DFT results

rev-vdW-DF2 predicts that Ti(CH3CH(CH3)O) adsorbed on Al-terminated γ-TiAl(110) has a shortest titanium-titanium bond from adsorbate to surface of 2.48 Å, a closest Ti(ads)–Al(surf) contact of 2.73 Å, a closest O(ads)–Al(surf) contact of 1.91 Å, a C–C bond length in the adsorbate of 1.52 Å, a Ti–O bond length in the adsorbate of 1.99 Å and a C–O bond length in the adsorbate of 1.45 Å.

rev-vdW-DF2 gives Ti(N(CH3)2)2Cp adsorbed on Si-terminated C54-TiSi2(111) a shortest titanium-titanium bond from adsorbate to surface of 2.78 Å, a closest Ti(ads)–Si(surf) contact of 2.87 Å, a closest N(ads)–Si(surf) contact of 1.88 Å, a longest intra-adsorbate Ti-N bond length of 2.30 Å, a longest intra-adsorbate C-N bond length of 1.48 Å and a longest intra-adsorbate Ti-C bond length of 2.42 Å.

rev-vdW-DF2 gives TiCpCl adsorbed on Al-terminated Al3Ti(110) a shortest titanium-titanium bond from adsorbate to surface of 2.80 Å, a closest Ti(ads)–Al(surf) contact of 2.87 Å, a closest Cl(ads)–Al(surf) contact of 2.36 Å, a longest intra-adsorbate Ti-C bond length of 2.42 Å, a maximum C-C bond length within the adsorbate of 1.43 Å and a Ti–Cl bond length in the adsorbate of 2.44 Å.

rev-vdW-DF2 gives Ti(HN(CH3)2)(N(CH3)2)2CpN adsorbed on N/Ti-terminated TiN(100) a shortest titanium-titanium bond from adsorbate to surface of 3.30 Å, a closest N(ads)–Ti(surf) contact of 1.83 Å, a longest intra-adsorbate Ti-N bond length of 2.26 Å, a longest intra-adsorbate C-N bond length of 1.48 Å, a maximum C-C bond length within the adsorbate of 1.44 Å and a Ti–C bond length in the adsorbate of 2.58 Å.